Computed values

compound, space group, system, method, computed Eg^dir [eV]
AlBN2, Pmma, -, PBE, 2.705
HfZrO₄ (HZO), Pc, +0.75% biaxial strain in the (100) plane, PBE, 3.867